Calculated properties

When tetragonal (P42/nmc) Hf0.5Zr0.5O2 co-doped with 6.25 at.% Mg and 6.25 at.% W (cation basis) (stress-free, one quasi-random Hf14Zr14Mg2W2O64 cell) is calculated with PBEsol (remark: not checked against measurements; the tetragonal cell is distorted, and is tetragonal only on average), the mean optical dielectric constant is 5.32.
We ran r²SCAN on an As vacancy near the interface of Al2O3 on In0.5Ga0.5As(110) (3.1 Å into the In0.5Ga0.5As from interface 1, the upper (110) face of In0.5Ga0.5As against Al2O3, at a site bonded to 2 Ga + 2 In) (remark: one site in one model; includes a wider rearrangement of the stack; not converged with the cell's size; the same calculation in HSE06 missed its lab check) and found that its thermodynamic charge transition level ε(+1/0) referenced to the In0.5Ga0.5As valence band maximum is 0.03 eV.
When Hf silicate Hf-O scission by HF2⁻ (HfF3-OSi(OH)3 cluster, aqueous phase) (3 further explicit waters, etchant at 1 mol/L, a path on which the metal first binds the new group) is calculated with ωB97M-V/SMD//B3LYP-D4 (remark: this method missed its lab check; includes the metal's uptake of water; the metal may hold too few waters; forms with a further bridge, which can be much lower, were left out), the electronic energy of INT3 with respect to the isolated reactants, target bond still intact and a new group other than water coordinated to the metal is -214.2 kJ/mol and the Eel(TS4, Hf–O cleavage) − Eel(separated reactants) is -193.2 kJ/mol.
When an ordered monolayer of the carboxylic acid C7H6O2 (R-COOH → RCOO* + ½ H2, R = phenyl) on clean palladium (111) surface (3.81 molecules per nm², 2 per cell) is calculated with rev-vdW-DF2 (remark: this kind of calculation missed its lab check; r2SCAN+rVV10's magnetism here may be an artefact; such tilts were far too large), the mean polar angle of the tail axes w.r.t. the surface normal is 7.5 °.
When the gas-phase dissociation Y(OH)(OiPr)2⁻ → Y(OH)(OiPr)⁻ + OiPr is calculated with ωB97M-V//ωB97X-D3(BJ) (remark: not checked against measurements), the dissociation energy at 0 K is 4.41 eV.
We ran rev-vdW-DF2 on r2SCAN+rVV10 geometries on the reaction Si-O + HCl → Si-Cl + H-O of one molecule with one Si-O bond in amorphous SiOₓ with x = 1.5 (modelled as Si44O66) (at one 1.66 Å bond picked for a low transition state, with the attacked Si bonded to 2 O and 2 Si, and the leaving O to 2 Si at an angle of 145° to the bond) (remark: not checked against measurements; the glass is a bond-switching model) and found that its energy of the unreacted molecule adjacent to the bond vs. the isolated molecule and guest-free glass is -0.36 eV.
We ran r²SCAN on an interstitial iridium atom in wurtzite gallium(III) nitride (charge +3) and found that its average partial charge from Bader analysis of 6 nitrogen atoms 2.2 Å away from the defect center is -1.51 e, its average partial charge from Bader analysis of 3 gallium atoms 2.3 Å away from the defect center is 1.58 e, its average partial charge from Bader analysis of 3 gallium atoms 2.8 Å away from the defect center is 1.62 e and its average partial charge from Bader analysis of 3 gallium atoms 3.8 Å away from the defect center is 1.62 e.
We ran r2SCAN on r2SCAN+rVV10 geometries on 2H-stacked MoTe2 (P63/mmc) in which tin substitutes for 4.17% of the molybdenum atoms (impurity density 5.4×10²⁰ cm⁻³) (bulk layered crystal, periodic array of neutral dopants, at the undoped r2SCAN+rVV10 lattice, no spin-orbit coupling) (remark: not checked against measurements) and found that its calculated ⟨E⟩ − Ev of the majority-spin impurity band in the bandgap is 0.81 eV, its calculated lowest energy of the dopant-induced majority-spin band in the gap, referenced to the top of the valence band is 0.63 eV, its calculated upper edge of the majority-spin impurity band in the gap, measured from the valence band maximum is 0.90 eV, its majority-spin in-gap impurity band (IB) filling factor is 0.0 %, its in-gap IB weight on Sn (majority spin, ↑) is 0.0 % and its fraction of the majority-spin in-gap impurity band localized on the nearest neighbors of Sn is 2 %.
When an interstitial phosphorus atom in TiSi (titanium monosilicide) (Pnma, no. 62) (most stable site, P next to 4 Ti and 4 Si) is calculated with r²SCAN, the q_Bader(P) is -1.60 e and the P Bader volume is 16.0 Å^3.
We ran HSE06 on a pair made of a nitrogen interstitial and a boron dopant on an aluminum site in w-aluminum nitride (charge 0, spin 1/2, about Cs symmetry, nucleus: Al with 4 N at 1.88 to 1.91 Å, 4.21 Å from the atom with the most spin, mean of 2 alike) and found that its ²⁷Al CQ is 1.70 MHz, its η is 0.45, its spin-up minus spin-down electron count in the atom's Voronoi cell is 0.003 electrons and its spin-up minus spin-down p occupation in the atom's PAW sphere is 0.001 electrons.
When an O vacancy with added H near the interface of amorphous Al2O3 on ZnO(11-20) (0.5 Å into the ZnO from interface 1) is calculated with HISS (remark: one site in one model; the passivant doesn't stay bonded at the defect; its depth differs with its charge; not checked against measurements), the energy gain upon attaching an isolated hydrogen atom with the electron chemical potential at the VBM of ZnO is 5.56 eV and the binding energy relative to an isolated H atom with the Fermi level at midgap of ZnO (positive = bound) is 3.84 eV.
We ran harmonic transition-state theory on RPBE//rev-vdW-DF2 on the reaction RhCl(CO)2* → RhCl(CO)* + CO* on Si-terminated MnP-type RhSi(011) (axes b < a < c) precovered with 12.6 H per nm² (1.58 nm² cell) (remark: the layer rearranges into a higher form than its reference, and a lower one may exist; it may split as it lands; the barrier may be too high, as the path starts above the reactants' lowest state; the saddle has no imaginary mode on a rigid slab; may be too fast, as any rise to the separated fragments isn't counted) and found that its log10(kf/s⁻¹) at 200 °C is -2.4, its log10(kf/s⁻¹) at 300 °C is 0.2 and its log10(kf/s⁻¹) at 400 °C is 2.0.
When an H atom (neighbours Zn at 1.74 Å (which has 4 O), Zn at 1.80 Å (4 O); nearest O at 2.55 and 2.60 Å) at an O vacancy with one H 2.8 Å away (charge 0; as H on metal; the missing O was bonded to 1 In, 1 Ga and 2 Zn; the metals nearest to the vacant site are Ga at 2.0 Å, In at 2.0 Å, Zn at 2.2 Å, Zn at 2.5 Å and In at 3.6 Å) in amorphous 3:2:1 indium-gallium-zinc oxide is calculated with HSE06 on r2SCAN geometries (remark: not checked against measurements; a learned potential made the glass; it may ionize in a larger cell; this form is never the stable one in HSE06), the ¹H Fermi contact hyperfine coupling is 89 MHz, the smallest-magnitude principal value of the ¹H hyperfine tensor is 87.0 MHz, the principal ¹H hyperfine coupling constant of intermediate magnitude is 87.0 MHz and the ¹H hyperfine interaction along the principal axis of strongest coupling is 93.0 MHz.
When an aluminum dopant on a carbon site in 4H-silicon carbide (P63mc, no. 186) (4H polytype, hexagonal (h) C site, charge +4, 1 unpaired electron, Al relaxed off the site, like an interstitial beside a vacancy, no free-carrier scattering, averaged over directions) is calculated with HSE06 (partly with r2SCAN force constants) + T-matrix and Boltzmann transport (remark: the same calculation in r2SCAN missed its lab check on dopants that give free carriers; the defect's scattering is probably a little low; leaves out scattering by the defect's spin or reorientation; rough, as its electronic state depends on the k-points), the lattice thermal conductivity at 300 K for a defect concentration of 1 × 10¹⁷ cm⁻³ is 466 W m-1 K-1, the lattice thermal conductivity at 300 K for a defect concentration of 1 × 10¹⁸ cm⁻³ is 429 W m-1 K-1, the κ_lat(300 K) at a defect concentration of 1×10¹⁹ cm⁻³ is 293 W m-1 K-1 and the lattice thermal conductivity at 300 K for a defect concentration of 1 × 10²⁰ cm⁻³ is 125 W m-1 K-1.
We ran DD-PBE0 on HSE06 geometries on a pair made of a silicon dopant on a boron site and a carbon dopant on a nitrogen site in c-boron nitride (charge +1, spin 1/2, about C3v symmetry, nucleus: Si with 3 N at 1.69 Å and 1 C at 1.74 Å, part of the defect, 1.74 Å from the atom with the most spin) (remark: probably depends on the cell's size; the isotropic part lacks core polarization) and found that its A_iso(²⁹Si) is -68.4 MHz and its b(²⁹Si) (A∥ = a + 2b) is -17.6 MHz.
When wurtzite ZnO with Cd on 25% of the cation sites ((0001) film at -3% biaxial strain, one quasi-random Zn36Cd12O48 cell) is calculated with PBEsol (remark: not checked against measurements), the a-axis lattice parameter is 3.221 Å and the c is 5.501 Å.
When a cadmium dopant on a carbon site in Mo2C (dimolybdenum carbide) (Pbcn, no. 60) (rich limits set by the pure elements or spontaneous vacancies, ignoring other compounds) is calculated with optB86b-vdW on r2SCAN geometries (remark: not checked against measurements), the dissolution energy of Cd from bulk Cd (Mo-rich) is 7.19 eV and the dissolution energy of Cd from bulk Cd (C-rich) is 7.75 eV.
We ran PBEsol on the band of the rock of CH3 bonded to C (mixed with the Mo-N stretch of N bonded to C and Mo; the highest in wavenumber of 4 such; one mode per cell) at the reacting site after the step N-H* + Mo(NtBu)2(NMe2)2 → N-Mo(NtBu)2(NMe2)* + HNMe2 on (0001) surface of β-Si3N4 bearing 6.0 NH2 and 6.0 NH per square nanometer (1.5 nm² cell) (remark: such values missed their lab check in r2SCAN+rVV10; the product may have lower forms) and found that its harmonic vibrational frequency is 1132 cm^-1.
We ran r2SCAN on HSE06 geometries on Fe on La's site in hexagonal La2O3 (P-3m1) (charge +2, spin 7/2, about Cs symmetry) and found that its net spin magnetization summed over all Fe sites is 4.07 electrons, its net spin magnetization summed over all La sites is 0.03 electrons and its net spin magnetization summed over all O sites is 2.90 electrons.
When the etch step *OH + *OH → *O + H2O(g) (H2O forming from OH and a neighbouring OH; once the site has reacted with 2 HF) on bare monoclinic ZrO2(001) (1.07 nm² cell) is calculated with transition-state theory on RPBE//r2SCAN+rVV10 (remark: not checked against measurements; the initial surface may have a lower form; the products lie above the transition state; the surface is metastable, as it has a lower form), the log10 of the first-order rate constant (s⁻¹) for crossing the reaction barrier at 25 °C is -1.2, the log10 of the first-order rate constant (s⁻¹) for crossing the reaction barrier at 250 °C is 5.0 and the log10 of the first-order rate constant (s⁻¹) for crossing the reaction barrier at 600 °C is 8.2.
When layered hexagonal phase of GaN containing strontium at 4.17% and tin at 4.17% of the cation sites, constrained to stay flat (stress-free, one quasi-random Ga44Sr2Sn2N48 cell) is calculated with r2SCAN+rVV10, the average effective coordination number of Ga is 3.6, the average bond length of Ga is 1.947 Å, the average effective coordination number of Sr is 4.6, the average bond length of Sr is 2.353 Å, the average effective coordination number of Sn is 4.7 and the average bond length of Sn is 2.104 Å.
We ran r²SCAN on MgZnO2 (Pmc2₁) containing 6.6×10²⁰ cm⁻³ Al dopants on Mg sites (Al occupancy of 3.12% of the Mg sites) (ordered alloy, periodic array of neutral dopants, at the undoped r2SCAN lattice, no spin-orbit coupling) (remark: not checked against measurements) and found that its change in VBM energy due to doping, with the host atom cores as reference is -0.015 eV, its fraction of spectral weight preserved at the valence band edge is 95 %, its fraction of the valence band edge state on aluminum is 0.0 %, its CBM energy of the doped crystal relative to the pristine CBM, after alignment at the host cores is -0.058 eV, its Bloch spectral weight of the CB edge is 99 % and its fraction of the conduction band edge state on aluminum is 0.7 %.
When a platinum adatom on niobium (100) is calculated with r2SCAN+rVV10, the shortest interatomic distance to Nb at the equilibrium adsorption site (lowest in energy) is 2.68 Å, the vertical distance above the outermost atom of the clean surface, at the minimum-energy site is 1.54 Å, the Bader charge at the lowest-energy site is -1.24 e and the adatom spin moment magnitude (Hirshfeld) at the preferred adsorption site is 0.00 μB.
When an unsupported (010) film with a thickness of 1.24 nm, made of TiSi2 (titanium disilicide) (Fddd, no. 70) (with a the shortest axis and c the longest, 18 atomic layers, both faces Si-terminated and cut 0.72 Å above the next Ti layer, with 4.9 F atoms/nm² adsorbed in an ordered layer on the top face) is calculated with PBEsol on rescaled r2SCAN geometries (remark: this method missed its lab check on elements' work functions), the (Φ_top + Φ_bottom)/2 is 5.11 eV.
When a Ga atom (bonded to 4 O; 3.60 Å from the defect) at interstitial H (charge -1; as a hydroxyl; nearest metals Ga at 2.3 Å, Ga at 2.3 Å, Zn at 3.0 Å, Ga at 3.0 Å and Ga at 3.1 Å) in gallium zinc oxide (amorphous, 5 Ga per 1 Zn) is calculated with HSE06 on r2SCAN geometries (remark: such values missed their lab check; a learned potential made the glass; the structure isn't a minimum in HSE06; metals trap two of the electrons), the ⁷¹Ga quadrupole coupling C_Q (eQV_zz/h) is -17.3 MHz.
We ran r2SCAN with HSE06 band edges on a silver dopant on a zirconium site in PbZrO3 (lead zirconium oxide) (Pbam, no. 55) (in the growth that favours it most, with chemical potentials relative to the elements of 0 eV for Ag and -9.04 eV for Zr) (remark: not checked against measurements) and found that its formation energy with the Fermi level at midgap is 0.64 eV.
When gaseous MgCl(NEtMe) (name: chloro(ethylmethylamido)magnesium) is calculated with G0W0@ωB97X-D3(BJ)//ωB97X-D3(BJ) (remark: not checked against measurements), the binding energy of occupied level 2, counted from the highest, with levels of like energy grouped is 11.0 eV, the binding energy of occupied level 3, counted from the highest, with levels of like energy grouped is 11.3 eV, the binding energy of occupied level 4, counted from the highest, with levels of like energy grouped is 12.4 eV, the binding energy of occupied level 5, counted from the highest, with levels of like energy grouped is 12.6 eV, the binding energy of occupied level 6, counted from the highest, with levels of like energy grouped is 13.1 eV and the binding energy of occupied level 7, counted from the highest, with levels of like energy grouped is 13.9 eV.
We ran HSE06 on a pair made of an interstitial hydrogen atom and an interstitial hydrogen atom in θ-aluminium oxide (charge +1, spin 1/2, about C1 symmetry, nucleus: O with 4 Al at 1.82 to 2.00 Å, 2.25 Å from the atom with the most spin) (remark: this charge is never the stable one) and found that its oxygen-17 hyperfine interaction tensor eigenvalue closest to zero is -17.6 MHz, its ¹⁷O principal hyperfine coupling constant (middle by magnitude) is -17.7 MHz, its ¹⁷O A-tensor eigenvalue of largest magnitude is -33.2 MHz and its core-polarization contribution to the ¹⁷O isotropic hyperfine coupling constant is 3.59 MHz.
When the aqueous cleavage of the Ge-O bond of GeH3-OH by water (3 further explicit waters, in pure water, associative path) is calculated with r2SCAN-D4/SMD//B3LYP-D4 (remark: this method missed its lab check), the Gibbs free energy of association of the separated reactants into the reactant complex at 25 °C is 10.0 kJ/mol, the Gibbs free energy of the intermediate (adduct) relative to the separated reactants at 25 °C is 83.2 kJ/mol, the ΔG(TS2, Ge–O cleavage + 2 H transfers) vs. separated reactants at 25 °C is 82.7 kJ/mol and the G_rel of the product complex (25 °C, reference: infinitely separated reactants) is 8.2 kJ/mol.
When Si-for-Sn substitution in suspended single-layer SnSe with puckered (phosphorene-like) structure is calculated with r2SCAN+rVV10 (remark: one charge is never the lowest in HSE06 (negative U); an unsure charge correction; such values missed their lab check), the (+2/+1) charge transition level above the VBM is 0.21 eV, the (+2/+1) charge transition level below the CBM is 1.18 eV and the CTL (+2/+1) w.r.t. vacuum is -4.45 eV.
We ran r2SCAN ΔSCF on r2SCAN+rVV10 geometries on a Cl atom (bonded to Si, and to Ti of the surface) of intact adsorbed Si2Cl6 on bare anatase TiO2(101) (coverage 0.86 per nm²) (remark: its lab check passed, but had no case like this; at best metastable, as a reacted form is lower) and found that its BE(Cl 2p3/2) relative to E_vac of the surface prior to adsorption (single-line experimental calibration) is 205.97 eV.
We ran r2SCAN-D4/SMD//B3LYP-D4 on the reaction in which H2O2 in water oxidizes the silicon–germanium bond of the SiGe model cluster Si(GeH3)(OH)2-GeH3 (6 further explicit waters, etchant at 1 mol/L, multistep oxidation) (remark: this method missed its lab check; ωB97M-V's barriers for Ge and SiGe are far above those from measured etch rates) and found that its activation free energy at 25 °C (largest rise from the reactants or any earlier minimum) is 54.3 kJ/mol and its log₁₀(k_TST/s⁻¹) per bond (25 °C, [etchant] = 1 M) is 3.3.